Within r²SCAN+rVV10//rev-vdW-DF2, the dissociation of adsorbed Mo(OH)Cl₄ into adsorbed MoCl₄ and OH on the Si-terminated Mo₃Si(110) surface (remark: the same calculation in rev-vdW-DF2 missed its lab check) is found to have an activation barrier from the adsorbed reactant of 0.41 eV.
Within scalar-relativistic r²SCAN, the K–Ti pair (neutral atoms, isolated) (lowest-lying state found, classical elastic scattering, repulsive part of the interaction, K initially at rest, vs. Ti lab kinetic energy) (remark: not checked against measurements) is found to have a nuclear stopping cross section (at 222 eV) of 380 eV Å², a nuclear stopping cross section (at 667 eV) of 645 eV Å², a nuclear stopping cross section (at 2224 eV) of 1050 eV Å² and a nuclear stopping cross section (at 6673 eV) of 1430 eV Å².
Within PBE0-D3(BJ)/SMD//B3LYP-D4, Si(NH₂)₃–N(CH₃)SiH₃ + H2O (aqueous Si–N cleavage assisted by H₃PO₄, SiCN cluster model) (plus 3 explicit H2O, etchant conc. 1 M, proceeding associatively) (remark: this method missed its lab check) is found to have a Gibbs energy of the fourth transition state relative to the separated reactants (Si-O forms, 25 °C) of -18.4 kJ/mol, a Gibbs energy of the fourth intermediate relative to the separated reactants (adduct, 25 °C) of -50.3 kJ/mol, a Gibbs energy of the fifth intermediate relative to the separated reactants (adduct, 25 °C) of -100.5 kJ/mol, a Gibbs energy of the sixth transition state relative to the separated reactants (Si-O breaks, 25 °C) of -28.4 kJ/mol, a Gibbs energy of the sixth intermediate relative to the separated reactants (adduct, 25 °C) of -50.3 kJ/mol and a Gibbs energy of the seventh intermediate relative to the separated reactants (adduct, 25 °C) of -65.2 kJ/mol.
Ni₂GeP in Pbcm (structure relaxed with r2SCAN, axes chosen so that a > b > c) was studied in DFT-HSE06, where its ballistic conductance per area (across the (111) plane) equals 0.700 ×10¹⁵ S/m².
[ZrF(OH)(H₂O)₆]2+ (solvent: water) (triangular dodecahedron, spin multiplicity 1) was studied in B3LYP-D4/C-PCM with no outer waters, where its O-H bond length of the most positive H equals 0.972 Å, its zero-point energy equals 432.4 kJ/mol and its coordination number of Zr equals 8.
the calcium rhodium boride Ca₃Rh₈B₆ in Fmmm (r²SCAN geometry, a < b < c setting) was studied in DFT-PBEsol, where its ballistic conductance per area (across the (001) plane) equals 0.361 ×10¹⁵ S/m², its ballistic conductance per area (across the (100) plane) equals 0.368 ×10¹⁵ S/m², its ballistic conductance per area (across the (010) plane) equals 0.308 ×10¹⁵ S/m², its ballistic conductance per area (across the (110) plane) equals 0.354 ×10¹⁵ S/m², its ballistic conductance per area (across the (101) plane) equals 0.377 ×10¹⁵ S/m² and its ballistic conductance per area (across the (011) plane) equals 0.348 ×10¹⁵ S/m².
The etch step (*O)3SiH + HCl(g) → (*O)3SiCl + H2(g) (HCl replacing H) on α-cristobalite SiO2(101) with 4.9 Si-H per nm² (1.63 nm² cell) was studied in r²SCAN+rVV10, where its length of the new Si-Cl bond in the product equals 2.03 Å.
Within ωB97M-V//ωB97X-D3(BJ), the gas-phase dissociation Ti(C5Me5)(OMe)3⁺ → Ti(C5Me5)(OMe)2⁺ + OCH3 (remark: not checked against measurements) is found to have a dissociation energy at 0 K of 2.46 eV.